DFT results

Compound; Symmetry; System; Method; Remark; Result; measured
C; -; sheet, +1.6% biaxial strain in its plane; SCAN; -; "ΔE vs. the undeformed cell 16.89 meV per atom; mean in-plane 2D stress (positive = tensile) 6.431 N/m"; -
LiH; Fm-3m; -0.8% uniaxial strain along [111]; PBEsol+D3(BJ); -; low-frequency dielectric constant 12.8; unstrained LiH (Fm-3m): static permittivity 13.2 (298 K, 6Li isotope)
NiAs-type RhBi; P63/mmc; -; AM05; doubtful: differences from other cells or methods may come from unequal k-meshes, smearings or other settings; frequency of the lowest Γ-point optical mode (negative values denote imaginary frequencies) 100.9 cm⁻¹; -
zinc-blende NNb; F-43m, no. 216; -; revPBE; -; computed energy band gap 0.00 eV; NNb (phase not stated): band gap 0 eV (a metal, no gap)